Task: estimate the HSE06-D3(BJ)//r2SCAN+rVV10 result for Mo(CO)6 adsorbed on a full inhibitor layer of 2,2,6,6-tetramethyl-3,5-heptanedione (enol) (bound by Hthd + OH* → C11H19O2* + H2O; 1.4 per nm²) on amorphous SiO2 film surface with an areal OH density of 4.1/nm² (1.45 nm² cell) (remark: not checked against measurements; one patch of a glass that a learned potential made; the reference layer relaxed to a lower form; the slab has a lower form).
Answer: molecular adsorption energy (negative if bound) -0.59 eV

Task: estimate the optB88-vdW//r2SCAN+rVV10 result for isopropoxodimethylaluminium adsorbed on a full inhibitor layer of aniline (bound by aniline + OH* → C6H6N* + H2O; 4.5 per nm²), less one molecule per cell, on amorphous Al2O3 with 7.2 OH per nm² (1.11 nm² cell) (remark: not checked against measurements; one patch of a glass that a learned potential made; the slab has a lower form).
Answer: molecular adsorption energy (negative if bound) -1.13 eV